At the DFT (PBEsol) level, FeAl₁₂ (space group Im3̄) shows a density of states within about 0.4 eV of the Fermi level of 0.349 states/eV per atom.
According to DFT (r2SCAN), Hf₂Ti₂In (space group Pmmm) has a volume of 20.1 Å³/atom.